First-principles data

With HSE, we obtain for the (001) surface of KLiCu2Br4 (I222) (12.5 Å film) a calculated Eg^dir of 3.670 eV.
Calculations on CuPtSb (F-43m) with GGA-PBEsol (remark: without LO-TO splitting) yield a highest optical phonon frequency at Γ of 178 cm⁻¹.
With GGA-PBEsol, we obtain for the (100) facet of tetragonal F1 Ga1 Mo1 O4 (No. 129) (6.8 Å slab) a surface energy σ of 0.35 J m-2.
With PBEsol+DMFT, we obtain for a neutral Al-on-Ti antisite (next to 10 Al and 2 Ti) in Ti3Al7 (P-1) (30-atom cell) a largest persistent d-electron local moment in the paramagnet of 0.165 μ_B and a largest unscreened (instantaneous) d-shell local moment of 1.659 μ_B.